Computed values

transition-state theory on rev-vdW-DF2//r²SCAN+rVV10 run on clean (001) surface of C54-TiSi₂, reaction [C2H3O2]* + Ru(tmm)(CO)3 → [C2H3O2]Ru(tmm)(CO)2* + CO (Ru(tmm)(CO)3 = tricarbonyl(trimethylenemethane)ruthenium) at a full inhibitor layer of acetic acid (bound by AcOH → C2H3O2* + H*; 3.2 per nm²), less one molecule per cell,, surface cell area 1.57 nm², p = 10 Pa (remark: not checked against measurements; an unconfirmed saddle; the slab has a lower form; with estimated vibrations) finished: log10 of the rate constant of the reverse reaction in s⁻¹ at 250 °C = 12.4, base-10 logarithm of the reactive sticking coefficient, 250 °C = -12.9
transition-state theory on rev-vdW-DF2//r²SCAN+rVV10 run on H-terminated 4H-SiC(0001) (one H per surface Si atom), reaction Si-H* + HfCl4 → Si-Cl* + HfHCl3, surface cell area 0.98 nm², p = 10 Pa (remark: this method missed its lab check on sticking probabilities; on the hexagonally stacked one of this polytype's two terraces; other bonds change too) finished: log10 of the rate constant of the reverse reaction in s⁻¹ at 250 °C = 8.9
transition-state theory on ωB97M-V//r²SCAN+rVV10 run on amorphous SiO₂ with 4.1×10¹⁴ OH/cm², reaction [C4H9O3P]H* + Mo(NtBu)2(NMe2)2 → [C4H9O3P]Mo(NtBu)2(NMe2)* + HNMe2 (Mo(NtBu)2(NMe2)2 = bis(tert-butylimido)bis(dimethylamido)molybdenum) at a full inhibitor layer of butylphosphonic acid (bound by BuPO3H2 + OH* → PC4H10O3* + H2O; 3.4 per nm²), less one molecule per cell,, surface cell area 1.45 nm², p = 10 Pa (remark: not checked against measurements; a chelated product may be lower; a lower path may exist; from a constrained structure, not a true saddle; one patch of a glass that a learned potential made; the slab has a lower form; the top may be a constrained point on the way into the layer; with estimated vibrations) finished: log10 of the rate constant of the reverse reaction in s⁻¹ at 250 °C = -0.6
transition-state theory on optB88-vdW//r²SCAN+rVV10 run on clean Co(0001) surface, reaction Ru(C6H6)(chd) → C12H13Ru* + H* (by C-H scission; Ru(C6H6)(chd) = (benzene)(1,3-cyclohexadiene)ruthenium), surface cell area 0.84 nm², p = 10 Pa (remark: r2SCAN+rVV10 missed its lab check on sticking probabilities; a higher saddle may lie on the way; crowded by its periodic images) finished: log10 of the rate constant of the reverse reaction in s⁻¹ at 250 °C = 9.4, base-10 logarithm of the reactive sticking coefficient, 250 °C = 0.0
transition-state theory on rev-vdW-DF2//r²SCAN+rVV10 run on bare Cu(111), reaction HfCp(NMe2)3 → C11H22HfN3* + H* (by C-H scission; HfCp(NMe2)3 = (cyclopentadienyl)tris(dimethylamido)hafnium) at a full inhibitor layer of 2,2,6,6-tetramethyl-3,5-heptanedione (enol) (bound by Hthd → C11H19O2* + ½ H2; 1.3 per nm²), less one molecule per cell,, 1.48 nm² cell, gas at 10 Pa (remark: not checked against measurements; a product has no bond to the surface, and might desorb; the inhibitors move aside, over an unknown barrier; with estimated vibrations) finished: log10 of the rate constant of the reverse reaction in s⁻¹ at 250 °C = 10.8
transition-state theory on optB88-vdW//r²SCAN+rVV10 run on clean W(110) surface, reaction Si2Cl6 → Si2Cl3* + Cl* + Cl* + Cl* (in which further bonds part too), surface cell area 1.13 nm², p = 10 Pa (remark: r2SCAN+rVV10 missed its lab check on sticking probabilities; a lower, reacted state exists; other bonds change too) finished: log10 of the rate constant of the reverse reaction in s⁻¹ at 250 °C = -32.8
transition-state theory on rev-vdW-DF2//r²SCAN+rVV10 run on β-Si₃N₄(0001) functionalized with Si-H (6.0 nm⁻²) and NH (6.0 nm⁻²), reaction Si-H* + RuO4 → Si-(RuO4·H)*, surface cell area 1.50 nm², p = 10 Pa (remark: this method missed its lab check on sticking probabilities) finished: log10 of the rate constant of the reverse reaction in s⁻¹ at 250 °C = -11.8, base-10 logarithm of the reactive sticking coefficient, 250 °C = -1.8
transition-state theory on r²SCAN+rVV10 run on clean Mo(110) surface, reaction [C4H9S]* + InMe3 → Me* + [C4H9S]InMe2 (InMe3 = trimethylindium) at a full inhibitor layer of butanethiol (bound by BuSH → C4H9S* + ½ H2; 5.9 per nm²), surface cell area 1.54 nm², p = 10 Pa (remark: not checked against measurements; from a constrained structure, not a true saddle; other bonds change too; the top may be a constrained point on the way into the layer; with estimated vibrations) finished: log10 of the rate constant of the reverse reaction in s⁻¹ at 250 °C = 0.8
transition-state theory on rev-vdW-DF2//r²SCAN+rVV10 run on amorphous HfO₂ with 6.7×10¹⁴ OH/cm², reaction MoCl5 → MoCl4* + Cl*, surface cell area 1.19 nm², p = 10 Pa (remark: this method missed its lab check on sticking probabilities; one patch of a glass that a learned potential made; other bonds change too) finished: log10 of the rate constant of the reverse reaction in s⁻¹ at 250 °C = 3.1, base-10 logarithm of the reactive sticking coefficient, 250 °C = 0.0
transition-state theory on ωB97M-V//r²SCAN+rVV10 run on hydroxylated monoclinic ZrO₂(1̄11) facet bearing 4.5 bridging OH groups per square nanometer, reaction HfI4 → HfI3* + I*, surface cell area 1.33 nm², p = 10 Pa (remark: r2SCAN+rVV10 missed its lab check on sticking probabilities) finished: log10 of the rate constant of the reverse reaction in s⁻¹ at 250 °C = 6.9
transition-state theory on optB88-vdW//r²SCAN+rVV10 run on bare TiN(100), reaction Ru(tmm)(CO)3 → Ru(tmm)(CO)2* + CO* (Ru(tmm)(CO)3 = tricarbonyl(trimethylenemethane)ruthenium) at a full inhibitor layer of ethanol (bound by EtOH → C2H5O* + ½ H2; 6.7 per nm²), 1.78 nm² cell, gas at 10 Pa (remark: not checked against measurements; with estimated vibrations) finished: log10 of the rate constant of the reverse reaction in s⁻¹ at 250 °C = 0.7
transition-state theory on optB88-vdW//r²SCAN+rVV10 run on bare Ru(0001), reaction Hf(NMe2)4 → C8H23HfN4* + H* (by C-H scission; Hf(NMe2)4 = tetrakis(dimethylamido)hafnium) at a full inhibitor layer of butanoic acid (bound by nPrCOOH → C4H7O2* + ½ H2; 6.3 per nm²), less one molecule per cell,, 1.57 nm² cell, gas at 10 Pa (remark: not checked against measurements; a product has no bond to the surface, and might desorb; with estimated vibrations) finished: log10 of the rate constant of the reverse reaction in s⁻¹ at 250 °C = 3.0
transition-state theory on rev-vdW-DF2//r²SCAN+rVV10 run on amorphous Al₂O₃ with 7.2×10¹⁴ OH/cm², reaction acetone → acetone* (bound by its C and its O), surface cell area 1.11 nm², p = 10 Pa (remark: this method missed its lab check on sticking probabilities; a lower path may exist; one patch of a glass that a learned potential made; the slab has a lower form) finished: log10 of the rate constant of the reverse reaction in s⁻¹ at 250 °C = 6.6
transition-state theory on rev-vdW-DF2//r²SCAN+rVV10 run on amorphous RuO₂ film on Ru(0001) bearing 3.8 OH/nm² (model of the native oxide on Ru), reaction MoCl5 → MoCl4* + Cl*, surface cell area 1.57 nm², p = 10 Pa (remark: this method missed its lab check on sticking probabilities; a lower path may exist; its electronic state is in doubt; one patch of a glass that a learned potential made; other bonds change too) finished: log10 of the rate constant of the reverse reaction in s⁻¹ at 250 °C = 8.6
transition-state theory on optB88-vdW//r²SCAN+rVV10 run on AlN(0001), with NH2 on three in four of the top Al atoms and NH3 on the rest, carrying the product of N-H* + MoF6 → N-MoF5* + HF, reaction MoF5* + H2 → MoHF4* + HF, 1.00 nm² cell, gas at 10 Pa (remark: not checked against measurements; a lower path may exist; the adsorbed by-product has given its proton to another atom; the polar slab has an unscreened field; the precursor's own reaction is doubtful; the reference surface relaxed to a lower form) finished: log10 of the rate constant of the reverse reaction in s⁻¹ at 250 °C = 9.9
transition-state theory on rev-vdW-DF2//r²SCAN+rVV10 run on amorphous Ta₂O₅ with 4.7×10¹⁴ OH/cm², reaction O-H* + Ru(EtCp)2 → O-Ru(EtCp)* + EtCpH (Ru(EtCp)2 = bis(ethylcyclopentadienyl)ruthenium) at a full inhibitor layer of (dimethylamino)trimethylsilane (bound by SiMe3(NMe2) + H* → SiC3H9* + C2H7N; 3.9 per nm²), less one molecule per cell,, surface cell area 1.27 nm², p = 10 Pa (remark: not checked against measurements; one patch of a glass that a learned potential made; the slab has a lower form; with estimated vibrations) finished: log10 of the rate constant of the reverse reaction in s⁻¹ at 250 °C = 7.1, base-10 logarithm of the reactive sticking coefficient, 250 °C = -25.6
transition-state theory on rev-vdW-DF2//r²SCAN+rVV10 run on OH-covered wurtzite CoO(0001) (5.7 bridging OH/nm²) as a model for the native oxide on Co, reaction O-H* + Hf(NMe2)4 → O-Hf(NMe2)3* + HNMe2 (Hf(NMe2)4 = tetrakis(dimethylamido)hafnium) at a full inhibitor layer of aniline (bound by aniline + OH* → C6H6N* + H2O; 3.6 per nm²), surface cell area 1.40 nm², p = 10 Pa (remark: not checked against measurements; a product has no bond to the surface, and might desorb; a surface atom is drawn up, over an unknown barrier; this method nearly closes the oxide's gap; with estimated vibrations) finished: log10 of the rate constant of the reverse reaction in s⁻¹ at 250 °C = 2.8
transition-state theory on r²SCAN+rVV10 run on Cu2O(100) with 5.6 bridging OH per nm² (a model of copper's native oxide), reaction HfI4 → HfI3* + I* (with one of the surface's OH pulled off it and onto the Hf in the product's settled form), 1.43 nm² cell, gas at 10 Pa (remark: this method missed its lab check on sticking probabilities; a lower path may exist; the saddle covers only part of the step) finished: log10 of the rate constant of the reverse reaction in s⁻¹ at 250 °C = 0.0, base-10 logarithm of the reactive sticking coefficient, 250 °C = 0.0